First-principles data

the gas-phase reaction Zr(OMe)3(OEt) → ZrH(OMe)3 + MeCHO was studied in transition-state theory on ωB97M(2)//ωB97M-V (remark: not checked against measurements; the saddle lies below the separated products), where its log10 k_uni (s⁻¹) in the high-pressure limit at 200 °C equals -9.9, its log10 k_uni (s⁻¹) in the high-pressure limit at 300 °C equals -5.8 and its log10 k_uni (s⁻¹) in the high-pressure limit at 400 °C equals -2.9.
Within B2GP-PLYP-D3(BJ)//ωB97X-D3(BJ), the gas-phase dissociation hmds → (CH3)3SiN + SiMe3 (parent molecule: bis(trimethylsilyl)aminyl radical) (remark: not checked against measurements) is found to have a bond dissociation energy at 0 K of 4.38 eV.